Compound	Symmetry	System	Method	Remark	Result
ZnAlPSe	R3m	V_Zn center	HSE06	further charges may be stable	(2-/-) double acceptor level above the valence band 1.32 eV; (2-/-) double acceptor level below the conduction band 1.59 eV
Mg3ZnSe4	P-43m	Er on Zn's site	HSE06	4f levels left out	(0/+) donor level above the valence band 3.20 eV; (0/+) donor level below the conduction band 0.05 eV
wurtzite GaN	P63mc	Sn_Ga–N_i complex	r2SCAN	-	binding energy Eb (Sn_Ga⁺ + N_i⁺ ⇌ (Sn_Ga–N_i)²⁺, energy released on pairing) -0.88 eV; binding energy Eb (Sn_Ga⁺ + N_i⁰ ⇌ (Sn_Ga–N_i)⁺, energy released on pairing) -0.22 eV; binding energy Eb (Sn_Ga⁺ + N_i⁻ ⇌ (Sn_Ga–N_i)⁰, energy released on pairing) 0.59 eV
(001)-oriented SrY2O4 surface	Cmcm	O-terminated, with Y beneath, from the bulk band edges	r2SCAN	-	conduction band minimum below the vacuum level 1.80 eV
Sr2GeO4	Pna21	interstitial H	r2SCAN with HSE06 band edges	-	(-/+) transition level above the valence band 3.84 eV; (-/+) transition level below the conduction band 1.64 eV
(011)-oriented Y3Rh3Ga8 surface	Immm	terminated by half a plane of Ga, with Rh beneath	r2SCAN	-	work function φ 4.10 eV
(001)-oriented Ba(NH3)(BH4)2 surface	Pnma	H-terminated, with 2 H beneath, from the bulk band edges	r2SCAN	-	conduction band minimum below the vacuum level 1.06 eV
β-SiC	-	W_Si center	HSE06	-	free-to-bound emission linewidth at room temperature (electron capture in charge state +2) 0.45 eV
Zr4AlC3	P63/mmc	(10-11) surface, ending in Zr over C (out of ZrC), Al, Zr, Zr, Zr, C, C, ZrC, Zr, Al, C and Zr	r2SCAN	-	work function φ 3.26 eV
(001)-oriented perovskite ScVO3 surface	-	O-terminated, with 2 O and Sc beneath	r2SCAN+U	-	mean of the two principal surface stresses (tension positive) 4.6 N/m
(100)-oriented MgCu2-type ZrZn2 surface	-	terminated by half a plane of Zr, with 2 Zn beneath	r2SCAN	-	mean of the two principal surface stresses (tension positive) 1.4 N/m
Ca5ZnO6	C2/m	N_O center, 8j site at (0.24, 0.34, 0.75), most favorable growth conditions for the defect	r2SCAN with HSE06 band edges	further charges may be stable	formation energy with the Fermi level at midgap 2.81 eV